rock-salt RaS by DFT-HSE06 -> theoretical least direct gap 3.31 eV, theoretical band gap with spin-orbit coupling 3.10 eV, theoretical least direct gap with spin-orbit coupling 3.10 eV
C8H6Br2O4 (P2_1/c, no. 14) by r²SCAN+rVV10 shifted to the HSE06 gap -> refractive index at long wavelengths 1.94, electronic permittivity 3.75, refractive index at 589 nm 2.14, birefringence at long wavelengths 0.205, birefringence at 589 nm 0.409, onset of direct absorption at 1 per μm 2.28 eV
Sc3Ir4Ga (R-3m, no. 166) by DFT-r2SCAN -> field gradient Vzz (Ga) -0.16 ×10²¹ V/m², field gradient's asymmetry (Ga) 0.00, quadrupole coupling size (Ga) 0.668 MHz, highest NQR line (Ga) 0.334 MHz
TlIrO3 (R-3, no. 148) by r²SCAN+rVV10 -> shear modulus 25.0 GPa, Young's modulus 65.7 GPa, Poisson ratio 0.32, density 9.56 g/cm³, hydrostatic bulk modulus 37.8 GPa, universal anisotropy index 2.9
RbKCO3 (C2/c, no. 15) by DFT-HSE06 -> theoretical band gap 5.73 eV
NH4ScF4 (Pnma, no. 62) by r²SCAN+rVV10 -> hole mass (along c) 5.3 m_e, hole mass (along b) 38 m_e, hole mass (along a) 43 m_e
La3SbSe6 (Cmc2_1, no. 36) by r²SCAN+rVV10 -> electrons per atom (filled shells, La 5d) 1.8, electrons per atom (filled shells, La 4f) 0.2, band centre from the valence band top (filled shells, La 4f) -1.33 eV, electrons per atom (filled shells, Sb 5s) 1.9, band centre from the valence band top (filled shells, Sb 5s) -8.36 eV, electrons per atom (filled shells, Sb 5p) 2.4
ScP2S6 (R3, no. 146) by r²SCAN+rVV10 -> elastic constant (C11) 56.8 GPa, elastic constant (C12) 23.7 GPa, elastic constant (C13) 5.2 GPa, elastic constant (C33) 32.2 GPa, elastic constant (C44) 5.4 GPa, elastic constant (C14) -1.0 GPa
K2ThS3 (C2/m, no. 12) by r²SCAN+rVV10 shifted to the HSE06 gap -> refractive index at 589 nm (perpendicular to the ab plane) 2.12, refractive index at 589 nm (along b) 2.21, refractive index at 589 nm (along a) 2.21
Ca2NiAl4Ge2 (I4/mmm, no. 139) by DFT-r2SCAN -> resistivity times mean free path along worst axis 60.6 ×10⁻¹⁶ Ω m²
Y5Cu2Au (I4/mcm, no. 140) by DFT-r2SCAN -> states at the Fermi level per eV per atom of its element (Y 4d) 1.27, states at the Fermi level per eV per atom of its element (Cu 3d) 0.12, states at the Fermi level per eV per atom of its element (Au 5d) 0.079
Tl3LaTe2O9 (P6_3/mmc, no. 194) by DFT-r2SCAN -> energy of formation -1.51 eV/atom